{"compound": "cubic Mg₃Se₄Zn", "space_group": "P-43m", "method": "PET-OMat-S (machine-learned potential)", "isotropic shear modulus μ (Hill approximation) [GPa]": 18.50, "VRH-averaged elastic modulus E [GPa]": 49.08, "highest Gamma-point phonon wavenumber of the calculated cell [cm^-1]": 297.3, "energy of mixing ΔE_mix (reference states: ZnSe and MgSe, both in space group F-43m) [meV per atom]": 8.929, "VRH Poisson's ratio": 0.326, "polycrystalline P-wave velocity [km s⁻¹]": 4.459}
{"compound": "rhombohedral S₂Se₂Sn₅Te", "space_group": "R3m", "system": "(10-10) biaxial strain, ε = -1.2%", "method": "DFT (PBEsol)", "E_strained − E_unstrained [meV per atom]": 1.994, "avg. in-plane stress (+ = tension) [GPa]": -1.000}